| Compound | Space group | System | Functional | Remark | Result |
|---|---|---|---|---|---|
| Nb2WMo | P4/mmm | - | r2SCAN+SOC | - | theoretical electronic band gap 0.00 eV |
| tantalum hafnium aluminum boride TaHf₂AlB₈ | P6/mmm | on the lattice of TaNb2AlB8 | HISS+SOC | - | theoretical electronic band gap 0.00 eV |
| intermetallic HfTiCu | I4mm | -3% uniaxial strain along [100] | PET-OMat-S (machine-learned potential) | without LO-TO splitting | ω_max(Γ) 240 cm-1 |
| ordered Sc₂Te₁.₇₅S₁.₂₅ | C2 | - | r²SCAN | - | V/N 26.4 A^3/atom |
| scandium zirconium tin carbide ScZrSnC | P-6m2 | - | r2SCAN+SOC | - | mean density of states in a window of roughly ±0.2 eV centred on EF 0.317 states/eV per atom |
| Ba2CrSbO6 | Fm-3m | +1.5% biaxial strain in the (111) plane | N12 | - | V/N 13.1 A^3/atom |
| hafnium platinum silicide HfPtSi | F-43m | -1% uniaxial strain along [001] | r²SCAN | - | strain-induced change in total energy 0.900 meV per atom; tension-positive uniaxial stress -1.547 GPa |
| ordered Zn₀.₅Cd₀.₅At₂ | P222₁ | - | HSE | - | V/N 46.4 A^3/atom |